AsCu₃Te₄ (Pmn2₁), under biaxial strain of +1.5% in the (001) plane, other dimensions fixed by PBEsol → computed band gap 0.00 eV
C₁₂H₁₄Cl₂N₂O₈ (P1̄) by HSE06+D3 → computed band gap 4.75 eV
beta-tetrathiafulvalene (C₆H₄S₄), pressurized to 2 GPa by DD-r2SCANH → computed band gap 3.08 eV
CaHfN2 (I41/amd) by HSE06 → computed band gap 1.08 eV
BAl6P6Sb (R3m) by HSE06 → computed band gap 0.00 eV
HfS₈Se₂Sn₄ (C2/m) by HSE06+D3(BJ) → computed band gap 1.24 eV
CdO₂Zn (Pmmm), pressurized to 8 GPa by HISS → computed band gap 2.34 eV
Ag2PdF3Br (Amm2) by B1WC → computed band gap 1.80 eV
Hf₂PtS₆ (C2/m), pressurized to 6 GPa by r2SCAN+rVV10 → computed band gap 0.93 eV
Al₄AsGa₃P₆ (R3m) by GW (G₀W₀@r2SCAN) → computed band gap 1.86 eV
C₂La (Fm3̄m) by HSE06 → computed band gap 0.00 eV [lab value: C2La (tI6 (CaC2 type), I4/mmm): band gap 0 eV (a metal, no gap)]
Mg2Pd2Ga (Immm) by PBEsol+SOC → computed band gap 0.00 eV